Simulation summary

* CHf3O2 (space group I4/mmm): BEEF-vdW formation energy -1.81 eV atom⁻¹
* AgAuInY (space group F-43m): PET-OMAD-S (machine-learned potential) formation energy -0.58 eV atom⁻¹